a free-standing (100) film of 6 cation layers cut from monoclinic (P21/c) ZrO2, with 1 × (O replaced by 2 Cl) on each face per 28 Å² cell by r²SCAN+rVV10 (remark: not checked against measurements) → mean cation Bader charge in cation layer 1 (counted from the surface, mean of both faces) 2.58 e, mean cation Bader charge in cation layer 2 (counted from the surface, mean of both faces) 2.67 e, mean cation Bader charge in cation layer 3 (counted from the surface, mean of both faces) 2.67 e
a free-standing (101) film of 5 cation layers cut from tetragonal (P42/nmc) HfO2, indexed on a 3.6 × 3.6 × 5.2 Å cell, with 5 H2O taken up on each face per 45 Å² cell by r²SCAN+rVV10 (remark: not checked against measurements; it may have no barrier to the lower form; only metastable) → mean cation Bader charge in cation layer 1 (counted from the surface, mean of both faces) 2.67 e, mean cation Bader charge in cation layer 2 (counted from the surface, mean of both faces) 2.67 e, mean cation Bader charge in cation layer 3 (counted from the surface, mean of both faces) 2.67 e
m-Hf0.5Zr0.5O2 (-101) slab in vacuum (P21/c, 8 cation layers), Hf and Zr in alternate planes, at +1.5% biaxial strain, bare by r²SCAN+rVV10 (remark: not checked against measurements) → mean cation Bader charge in cation layer 1 (counted from the surface, mean of both faces) 2.58 e, mean cation Bader charge in cation layer 2 (counted from the surface, mean of both faces) 2.65 e, mean cation Bader charge in cation layer 3 (counted from the surface, mean of both faces) 2.66 e, mean cation Bader charge in cation layer 4 (counted from the surface, mean of both faces) 2.67 e